First-principles data

formula & symmetry & theory & remark & relative energy vs. the C2/m ordering with 71% heteroatomic pairs [meV atom⁻¹] \\
\hline
CsRbPdSe$_2$ (cesium rubidium palladium selenide) & Imm2 & r²SCAN+SOC & doubtful: it includes the strain energy of another functional's geometry & 0.886 \\